Calculations on a single Mo adatom on Mo(110) with a 3:1 Mo:Ga mixed surface layer with r2SCAN+rVV10 (remark: this method missed its lab check on metal adatoms; the added element's arrangement is assumed) yield an E_ads (vs. isolated atom, negative = bound) of -4.425 eV.
Calculations on a single Mo adatom on Cu(100) with Mg in a quarter of its top layer with RPBE (remark: the same calculation in r2SCAN+rVV10 missed its lab check on metal adatoms; the adatom is metastable, as it's lower once it enters or rearranges the surface; the added element's arrangement is assumed) yield an E_ads (vs. isolated atom, negative = bound) of -2.115 eV.
Calculations on a single Au adatom on Ru(0001), with a full layer of H in fcc hollows with RPBE (remark: the same calculation in r2SCAN+rVV10 missed its lab check on metal adatoms) yield an E_ads (vs. isolated atom, negative = bound) of -1.425 eV.
With r2SCAN+rVV10, we obtain for a single W adatom on W(110) with Ru in a quarter of its top layer (remark: this method missed its lab check on metal adatoms; the added element's arrangement is assumed) an E_ads (vs. isolated atom, negative = bound) of -6.852 eV.
With r2SCAN+rVV10, we obtain for a single Cu adatom on a 1-ML pseudomorphic Nb overlayer on Ta(110) (remark: this method missed its lab check on metal adatoms; the added element's arrangement is assumed) an E_ads (vs. isolated atom, negative = bound) of -3.734 eV.